Computed values

1. Cu4ZrSnS6 (Cm): PBEsol enthalpy of formation -0.59 eV per atom
2. LiNiI4 (P2/m): LDA (remark: doubtful: it includes the strain energy of another functional's geometry) enthalpy of formation -0.76 eV per atom